IrBr2Cl6 (space group C2/c)
functional: r2SCAN+rVV10
hole effective mass along [001]: 0.72 m_e
hole effective mass along [010]: 40 m_e
hole effective mass along a*: 43 m_e

Cs2BaP2O7 (space group P21/c)
functional: r2SCAN meta-GGA
hole effective mass along [010]: 11 m_e
mh* (7° from a*): 11 m_e
hole band mass in a direction inclined at 7° to [001]: 21 m_e

Pb2VO8Se2Cl (space group P2_1)
functional: r2SCAN meta-GGA
hole effective mass along [010]: 2.6 m_e
valence-band hole effective mass at an angle of 2° to a: 3.7 m_e
hole effective mass mh* at 2° from the (001) normal: 21 m_e

B2BrCl5 (space group Pm)
functional: r2SCAN+rVV10
hole effective mass along a direction 2° from [101]: 1.4 m_e
hole effective mass along a direction 2° from [10−1]: 5.8 m_e

LuK3Si2O7 (space group P6_3/mmc)
functional: r2SCAN meta-GGA
ab-plane hole mass: 1.8 m_e

FeSrF5 (space group Cm)
functional: r2SCAN+U
hole effective mass mh* at 14° from the (001) normal: 22 m_e

RuMnCsCl6 (space group P312)
functional: r2SCAN+U+rVV10
ab-plane hole mass: 7.5 m_e
hole effective mass along [001]: 39 m_e

NaCHN4·H2O (space group Pmma)
functional: r2SCAN+rVV10
hole effective mass along the a axis: 1.0 m_e
hole effective mass along [001]: 1.5 m_e

C20H12Cl2HgN2 (space group P2/c)
functional: r2SCAN+rVV10
hole effective mass along [010]: 1.2 m_e
hole effective mass along a direction 12° from [10−1]: 24 m_e

GdVP2O8 (space group C2)
functional: r2SCAN+U
hole effective mass along a*: 10 m_e
hole effective mass along [010]: 22 m_e

C8H7N3 (space group P2_1/c)
functional: r2SCAN+rVV10
valence-band hole effective mass at an angle of 2° to a: 3.4 m_e
hole effective mass mh* at 2° from the (001) normal: 14 m_e

Rb2Pa2Te5 (space group Cmce)
functional: r2SCAN+rVV10
hole effective mass along [010]: 2.4 m_e
hole effective mass along [001]: 3.9 m_e

Tl2KRb3F6 (space group C2/m)
functional: r2SCAN meta-GGA
valence-band hole effective mass at an angle of 4° to a: 2.6 m_e
hole effective mass along [010]: 3.0 m_e
hole effective mass mh* at 4° from the (001) normal: 25 m_e

Bi3TlLi2S6 (space group C2/m)
functional: r2SCAN meta-GGA
hole effective mass along [001]: 0.27 m_e
hole effective mass along [010]: 0.27 m_e
hole effective mass along a*: 3.3 m_e

TiMnFr2S4 (space group Fddd)
functional: r2SCAN+rVV10
hole effective mass along the a axis: 1.0 m_e
hole effective mass along [010]: 16 m_e

AgSbSeS (space group R3m)
functional: r2SCAN+rVV10
ab-plane hole mass: 0.22 m_e
hole effective mass along [001]: 8.3 m_e